| Formula | Space group | System | Theory | Remark | Transition level above valence band (0/-1) [eV] | Transition level above valence band (-1/-2) [eV] |
|---|---|---|---|---|---|---|
| ordered GeSe0.25S0.75 | P-1 | Sn substituting for S, an ordered alloy, on the 2i site with 3 Ge neighbours at a mean 2.43 Å | G0W0@r2SCAN + r2SCAN+rVV10 relaxation energies | a charge may not be stable; not converged with the cell's size; not checked against measurements | 0.95 | 0.99 |